Calculated properties

Q: What does r²SCAN+rVV10 give for PdAlGeIrTe2 in P21/c?
A: The formation energy per atom is -0.5 eV/atom.

Q: What does r²SCAN+rVV10 give for W<sub>3</sub>SbSe<sub>5</sub> in Cm, #8?
A: The formation energy per atom is -0.4 eV/atom.

Q: What does HSE06 give for HfY<sub>13</sub>Ge<sub>7</sub>Se<sub>7</sub> in R3, #146?
A: The formation energy per atom is -1.5 eV/atom.

Task: estimate the r2SCAN result for Al<sub>2</sub>Ti<sub>3</sub>Si<sub>4</sub> in Amm2, #38.
Answer: formation energy per atom -0.5 eV/atom